DFT results

r2SCAN+rVV10 on rev-vdW-DF2 geometries run on clean TiN(100) surface, ordered monolayer of the amine C10H6F17N (R-NH2 → RNH2*, R = 1H,1H,2H,2H-perfluorodecyl) (remark: not checked against measurements; a small difference, which magnifies errors) finished: reaction energy per added molecule (on going from 2.80 to 3.20 per nm², negative if favourable) = -2.3 eV, reaction energy per added molecule (on going from 3.20 to 3.74 per nm², negative if favourable) = -1.4 eV
r2SCAN+rVV10 run on Si₀.₅Ge₀.₅(100)-2×1 with one Cl saturating the dangling bond of each dimer atom, etch step (*Ge)GeCl3 + HCl(g) → *GeH + GeCl4(g) (HCl breaking the last Ge-Ge back bond; once the site has reacted with 2 Cl2), initial-state bond distances at the Ge site: 2.17, 2.17 and 2.18 Å to Cl, 2.57 Å to another Ge, with the 2.57 Å bond breaking, surface cell of 1.22 nm² (remark: not checked against measurements; includes the strain of a crowded layer; one random arrangement of the alloy) finished: adsorption energy before reaction (negative if bound) = -0.21 eV
LAK ΔSCF on r2SCAN geometries run on amorphous 2:3:1 indium-gallium-zinc oxide, Zn atom (with a share of the trapped electrons; neighbours O at 2.00, 2.01 and 2.13 Å; nearest metal Ga at 2.45 Å; 1.63 Å from the defect) at an O vacancy (charge 0; the missing O was bonded to 2 In, 1 Ga and 1 Zn; nearest metals Zn at 1.6 Å, Ga at 1.7 Å, In at 2.4 Å, In at 2.6 Å and In at 3.5 Å) (remark: not checked against measurements; a learned potential made the glass) finished: core-level Zn 2p binding-energy shift (relative to its element's mean in the defect-free film) = 0.12 eV
PBEsol ΔSCF on HSE06+D3(BJ) geometries run on monolayer MoS₂ capped with amorphous SiO₂, Mo atom (bonded to 5 S at 2.35 to 2.39 Å; 2.4 Å from the defect's centre; 3.0 Å into the monolayer MoS2 from the other interface) at an S vacancy (charge -1; spin moment 1 μB; 1.5 Å into the monolayer MoS2 from the interface) in a stack (remark: atoms' shifts narrowly missed their lab check; one small model of the interface; includes a wider rearrangement of the stack; atoms move off their sites) finished: initial-state part of the Mo 3d shift (relative to the same atom without the defect) = -0.63 eV, final-state (screening) part of the Mo 3d shift (relative to the same atom without the defect) = -0.10 eV
transition-state theory with Eckart tunneling on PBE0-D3(BJ)//ωB97X-D3(BJ) run on gas-phase protolysis SiH(N(CH3)2)3 + CH3SH → SiH(N(CH3)2)2(SCH3) + HN(CH3)2 (remark: the same calculation in ωB97M-V missed its lab check on rates; part of the path wasn't followed, so the barrier may be higher) finished: log10 of the rate constant in cm³ molecule⁻¹ s⁻¹ (100 °C, high-pressure limit) = -24.4, log10 of the rate constant in cm³ molecule⁻¹ s⁻¹ (200 °C, high-pressure limit) = -22.5, log10 of the rate constant in cm³ molecule⁻¹ s⁻¹ (300 °C, high-pressure limit) = -21.2, log10 of the rate constant in cm³ molecule⁻¹ s⁻¹ (400 °C, high-pressure limit) = -20.3
DFT (r2SCAN) run on NbOI₂-type phase of monolayer NbOI₂, ε = +2% along the halide-bridged direction, metal-oxygen chain axis held fixed, relaxed from a polar initial structure (remark: not checked against measurements) finished: lattice constant along the metal-oxygen chain axis = 3.916 Å, lattice constant along the halogen-bridged axis = 7.701 Å, thickness between its outer atomic planes = 4.55 Å, metal dimerization (long minus short metal-metal distance across the halogen bridges) = 1.307 Å, in-plane 2D polarization = 131 pC/m, effective charge of a metal atom over its polar displacement = 9.3 e
hybrid DFT (HSE06) run on diamond-cubic germanium (space group Fd3̄m), substitutional Al neighboring O at an interstitial site (Al_Ge–Oᵢ), at the measured lattice, charge -1, Cs symmetry, local vibrational mode: the highest of 4, shared by the defect's Al and O finished: harmonic wavenumber (64-site cell, one k-point) = 968 cm-1
PBEsol on r2SCAN+rVV10 geometries run on free-standing rock-salt (Fm-3m) AlN(100) slab with 8 cation layers, 2×2 slab, coverage of 2 H₂O per 32 Å² on each face (remark: not checked against measurements; it may have no barrier to the lower form; only metastable) finished: energy relative to the bulk wurtzite (P63mc) phase and free H2O at 0 K = 155.3 meV per cation
RPBE at r2SCAN's lattice run on wurtzite gallium nitride (space group P6₃mc), Be on the Ga site neighboring a N-site vacancy (Be_Ga–V_N), charge +2, Cs symmetry, local vibrational mode: the 3rd highest of 5, in a phonon gap (remark: its lab check passed, but had no case like this) finished: harmonic wavenumber = 456 cm-1
HSE06 (relaxed in HSE06) run on interstitial H in amorphous In-W oxide (In:W = 5:1) (remark: a learned potential made the glass; probably too shallow; leaves out levels buried in the valence band) finished: standard deviation over sites of the filled Kohn-Sham level of H (charge -1) = 0.22 eV
RPBE ΔSCF on r2SCAN+rVV10 geometries run on bare Cu(111), surface Cu atom (bonded to 9 Cu, and to O of the adsorbate; 0.1 Å above the adsorbate-free surface's top heavy atom) beside intact adsorbed SiPh(OMe)3, coverage 0.67 per nm² (remark: its lab check passed, but had no case like this) finished: core-level Cu 2p3/2 binding energy (from the Fermi level, calibrated to one measured line) = 932.51 eV, core-level Cu 2p3/2 binding-energy shift (relative to the substrate's own line) = -0.30 eV
hybrid DFT (HSE06) run on diamond (carbon), substitutional Fe (Fe_C), global-minimum configuration found for each charge state finished: change in formation energy at a hydrostatic volume change of -1.5% (charge -1, Fermi level at the valence band top) = 382 meV, change in formation energy at a hydrostatic volume change of +1.5% (charge -1, Fermi level at the valence band top) = -375 meV, change in formation energy at -2% biaxial strain in the (001) plane in the most favourable orientation (charge -1, Fermi level at the valence band top) = 629 meV, change in formation energy at +2% biaxial strain in the (001) plane in the most favourable orientation (charge -1, Fermi level at the valence band top) = -1268 meV, change in formation energy at -1% strain under uniaxial stress along [110] in the most favourable orientation (charge -1, Fermi level at the valence band top) = 126 meV